Computed values

bare silicon (001) surface with a 2×1 reconstruction, band of the Si-H stretch of SiH2 bonded to C and Si (2 modes per cell) at the reacting site after the step SiH3CH3(g) → SiH2CH3* + H* (at the two atoms of one dimer (bare Si and bare Si)), 2.4 nm² cell; PBEsol (remark: not checked against measurements; the product may have lower forms; rough, from few k-points); infrared intensity (per cell, summed over both in-plane directions): 260 km/mol
amorphous SiO₂ with a surface OH density of 4.1 nm⁻², band of the bend of CH bonded to two C and Hf (the 6th highest in wavenumber of 6 such; 3 modes per cell) at the reacting site after the step O-H* + O-Hf(C5H5)(NMe2)2* → (O)2Hf(C5H5)(NMe2)* + HNMe2 (earlier: HfCp(NMe2)3 binds at O-H and loses NMe2 as HNMe2), 1.5 nm² cell; r²SCAN+rVV10 (remark: not checked against measurements; one small patch, and a learned potential made the glass; the product may have lower forms); infrared intensity (per cell, field normal to the surface): 82 km/mol